First-principles data

When Ti₃Ga₂Al (space group C2/c, #15) is calculated with r²SCAN, the states at the Fermi level is 0.42 per eV per atom. When AlCr3VTe8 (space group R3m) is calculated with r²SCAN+rVV10, the states at the Fermi level is 0.18 per eV per atom. We ran r²SCAN on Hf4TiN4 (space group I4/m) and found that its states at the Fermi level is 0.40 per eV per atom. We ran r²SCAN on TiIn (space group Pmma, #51) and found that its states at the Fermi level is 0.49 per eV per atom. We ran r²SCAN on Pd₃Pt₃Au₂ (space group C2/m, #12) and found that its states at the Fermi level is 1.29 per eV per atom. We ran r²SCAN on La2Zn3 (space group Fdd2) and found that its states at the Fermi level is 0.99 per eV per atom. When ScAl2Si (space group I4/mmm) is calculated with r²SCAN, the states at the Fermi level is 0.27 per eV per atom. When ZrTe (space group P4/nmm) is calculated with r²SCAN+rVV10, the states at the Fermi level is 0.37 per eV per atom. We ran r²SCAN+U on CoMn₄O₈ (space group C2/m, #12) and found that its states at the Fermi level is 0.017 per eV per atom. When Y2Pt3Al (space group P63/mmc) is calculated with r²SCAN, the states at the Fermi level is 0.45 per eV per atom. When Ca6Cu2Si7 (space group C2/m) is calculated with r²SCAN, the states at the Fermi level is 0.29 per eV per atom. When Rb₄IrF₁₀ (space group I4/m, #87) is calculated with r²SCAN, the states at the Fermi level is 0.57 per eV per atom. When Sc₆IrIn₅ (space group Immm, #71) is calculated with r²SCAN, the states at the Fermi level is 0.64 per eV per atom. When Zr₂TiNiPd₃As₄ (space group Pm, #6) is calculated with r²SCAN, the states at the Fermi level is 0.18 per eV per atom. When Rb₃KZn₂F₉ (space group P-3m1, #164) is calculated with r²SCAN, the states at the Fermi level is 0.27 per eV per atom. When MnRhCu₁₄ (space group Amm2, #38) is calculated with r²SCAN, the states at the Fermi level is 0.33 per eV per atom. When Mn₂Au (space group I4/mmm, #139) is calculated with r²SCAN, the states at the Fermi level is 0.24 per eV per atom. When Mn2AmCmO6 (space group Pmn21) is calculated with r²SCAN+U, the states at the Fermi level is 0.032 per eV per atom. When Ca₃Cu₂Sn₄ (space group C2/m, #12) is calculated with r²SCAN, the states at the Fermi level is 0.35 per eV per atom. We ran r²SCAN on Ti6BeSb2 (space group P-62m) and found that its states at the Fermi level is 0.59 per eV per atom. We ran r²SCAN on Y2Pd3AuSi4 (space group P-4m2) and found that its states at the Fermi level is 0.34 per eV per atom. When layered perovskite SRO214 (space group I4/mmm, #139) is calculated with r²SCAN, the states at the Fermi level is 0.22 per eV per atom. We ran r²SCAN on MnPt₁₂Sn₃ (space group P4/mmm, #123) and found that its states at the Fermi level is 0.50 per eV per atom. When Y₂Ru₃Ga (space group R-3m, #166) is calculated with r²SCAN, the states at the Fermi level is 0.60 per eV per atom. When EuAcMg₂ (space group P4/mmm, #123) is calculated with r²SCAN, the states at the Fermi level is 0.71 per eV per atom. We ran r²SCAN on BiRhIrO6 (space group P42nm) and found that its states at the Fermi level is 0.37 per eV per atom. When Y₇Pt₃ (space group P6₃mc, #186) is calculated with r²SCAN, the states at the Fermi level is 1.13 per eV per atom. We ran r²SCAN on YCu5In7 (space group Imm2) and found that its states at the Fermi level is 0.25 per eV per atom. When Ba2IrIn6 (space group P-3m1) is calculated with r²SCAN, the states at the Fermi level is 0.50 per eV per atom. We ran r²SCAN on TaVMoRu (space group P4mm) and found that its states at the Fermi level is 0.34 per eV per atom. We ran r²SCAN on Y₃Au₂Si₄ (space group C2/m, #12) and found that its states at the Fermi level is 0.37 per eV per atom. We ran r²SCAN on YPdPt₄ (space group P-6m2, #187) and found that its states at the Fermi level is 0.67 per eV per atom.